According to r2SCAN+rVV10, the removal of one surface atom as RhO2(g) on O-adsorbed Rh(100) (θ = 3.5 O/nm², initially adsorbate-free surface) (1.15 nm² cell) (remark: not checked against measurements; an upper bound; its electronic state is in doubt) has a ΔE_removal at the most favorable site found, with any ligands drawn from the surface of 7.49 eV.
According to rev-vdW-DF2//r2SCAN+rVV10, the removal of one surface atom as Cu(g) on initially bare Cu(110), after adsorbing 8.4 F per nm² (0.72 nm² cell) (remark: not checked against measurements; an upper bound) has a ΔE_removal at the most favorable site found, with any ligands drawn from the surface of 3.81 eV.
At the RPBE//r2SCAN+rVV10 level, the removal of one surface atom as CO(g) on initially clean diamond(100)-(2×1) with symmetric dimers after adsorption of 4.0 O atoms per nm² (1.01 nm² cell) (remark: not checked against measurements; a rebuilt layer, which a real surface needn't reach; an upper bound; its electronic state is in doubt; r2SCAN+rVV10's magnetism here may be an artefact) shows a ΔE_removal at the most favorable site found, with any ligands drawn from the surface of 1.93 eV.
According to rev-vdW-DF2//r2SCAN+rVV10, the removal of one surface atom as SiF3(g) on initially bare Si0.5Ge0.5(100), with buckled dimers (p(2×2)), after adsorbing 16.3 F per nm² (1.23 nm² cell) (remark: not checked against measurements; a rebuilt layer, which a real surface needn't reach; an upper bound; one random arrangement of the alloy) has a ΔE_removal at the most favorable site found, with any ligands drawn from the surface of 2.71 eV.
According to RPBE//r2SCAN+rVV10, the removal of one surface atom as H2O(g) on HCl/a-HfO2 at 1.7 HCl adsorbed per nm², with 6.7 OH per nm² before adsorption (1.20 nm² cell) (remark: not checked against measurements; an upper bound; one patch of a glass that a learned potential made) has a ΔE_removal at the most favorable site found, with any ligands drawn from the surface of 0.41 eV.
At the r2SCAN+rVV10 level, the removal of one surface atom as Ru(g) on O-adsorbed Ru(10-10) (θ = 6.5 O/nm², initially adsorbate-free surface) (0.92 nm² cell) (remark: not checked against measurements; an upper bound; r2SCAN+rVV10's magnetism here may be an artefact) shows a ΔE_removal at the most favorable site found, with any ligands drawn from the surface of 7.98 eV.
At the RPBE//r2SCAN+rVV10 level, the removal of one surface atom as NH3(g) on HBr-adsorbed AlN(10-10) (surface density 9.7 HBr nm⁻², no preadsorbed species) (0.93 nm² cell) (remark: not checked against measurements; a rebuilt layer, which a real surface needn't reach; an upper bound) shows a ΔE_removal at the most favorable site found, with any ligands drawn from the surface of 2.64 eV.
At the r2SCAN+rVV10 level, the removal of one surface atom as Ru(g) on initially unpassivated RuAl(110) with nitrogen adsorbed to an areal density of 12.0 atoms/nm² (1.00 nm² cell) (remark: not checked against measurements; a rebuilt layer, which a real surface needn't reach; an upper bound; r2SCAN+rVV10's magnetism here may be an artefact) shows a ΔE_removal at the most favorable site found, with any ligands drawn from the surface of 7.43 eV.
At the HSE06//r2SCAN+rVV10 level, the removal of one surface atom as SiCl2(g) on initially bare Si(100), with buckled dimers (p(2×2)), after adsorbing 13.5 Cl per nm² (1.18 nm² cell) (remark: not checked against measurements; a rebuilt layer, which a real surface needn't reach; an upper bound) shows a ΔE_removal at the most favorable site found, with any ligands drawn from the surface of 1.32 eV.
At the RPBE//r2SCAN+rVV10 level, the removal of one surface atom as PtCl4(g) on Cl-adsorbed Pt(110) (θ = 9.2 Cl/nm², initially adsorbate-free surface) (0.87 nm² cell) (remark: not checked against measurements; an upper bound) shows a ΔE_removal at the most favorable site found, with any ligands drawn from the surface of 1.46 eV.
At the rev-vdW-DF2//r2SCAN+rVV10 level, the removal of one surface atom as SH(g) on MoS2 nanosheet one layer thick, carrying 1.4 H adatoms per square nanometre (1.40 nm² cell) (remark: not checked against measurements; an upper bound) shows a ΔE_removal at the most favorable site found, with any ligands drawn from the surface of 2.94 eV.
At the r2SCAN+rVV10 level, the removal of one surface atom as SiH(g) on 4H-SiC(0001), with one H on each top Si atom, after adsorbing 24.4 O per nm² (0.98 nm² cell) (remark: not checked against measurements; a rebuilt layer, which a real surface needn't reach; an upper bound; on the hexagonally stacked one of this polytype's two terraces) shows a ΔE_removal at the most favorable site found, with any ligands drawn from the surface of 11.20 eV.
According to RPBE//r2SCAN+rVV10, the removal of one surface atom as AuBr2(g) on Br-adsorbed Au(100) (θ = 8.9 Br/nm², initially adsorbate-free surface) (1.34 nm² cell) (remark: not checked against measurements; a rebuilt layer, which a real surface needn't reach; an upper bound) has a ΔE_removal at the most favorable site found, with any ligands drawn from the surface of 0.61 eV.
According to rev-vdW-DF2//r2SCAN+rVV10, the removal of one surface atom as H2O(g) on hydroxylated (101) surface of α-cristobalite SiO2, initially with 4.9 single silanol groups nm⁻², after adsorbing 3.7 HF nm⁻² (1.63 nm² cell) (remark: not checked against measurements; an upper bound) has a ΔE_removal at the most favorable site found, with any ligands drawn from the surface of 0.75 eV.
According to rev-vdW-DF2//r2SCAN+rVV10, the removal of one surface atom as NiI2(g) on initially unpassivated NiAl(110) with iodine adsorbed to an areal density of 13.0 atoms/nm² (0.92 nm² cell) (remark: not checked against measurements; a rebuilt layer, which a real surface needn't reach; an upper bound) has a ΔE_removal at the most favorable site found, with any ligands drawn from the surface of 1.22 eV.
At the HSE06//r2SCAN+rVV10 level, the removal of one surface atom as TiCl4(g) on TiO2 (anatase) (101) surface, clean before treatment, with O loss of 3.4 atoms/nm² compensated by 2 Cl per lost O (1.16 nm² cell) (remark: not checked against measurements; an upper bound) shows a ΔE_removal at the most favorable site found, with any ligands drawn from the surface of 1.64 eV.